At the r2SCAN meta-GGA level, Cu2SeS (space group P3m1, #156) shows a ΔEf of -0.23 eV per atom. At the r²SCAN+rVV10 level, aluminum vanadium sulfide (Al2VS4) (space group P-3m1, #164) shows a ΔEf of -1.27 eV per atom. At the r2SCAN meta-GGA level, TlCu18In9Ga8O36 (space group P-3m1, #164) shows a ΔEf of -1.32 eV per atom. According to r2SCAN meta-GGA, NaLiB12C2 (space group Imma, #74) has a ΔEf of -0.23 eV per atom. According to r2SCAN meta-GGA, NaGdOs3Si3 (space group P4/nmm) has a ΔEf of -0.55 eV per atom. At the HSE06 hybrid DFT level, indium gallium nitride (InGa15N16) (space group I-43m, #217) shows a ΔEf of -0.50 eV per atom. At the HSEsol level, Ag4PbMg7Ga4Se16 (space group P-4, #81) shows a ΔEf of -0.90 eV per atom. At the HSEsol level, In18GeSb6S35 (space group Pm, #6) shows a ΔEf of -0.52 eV per atom.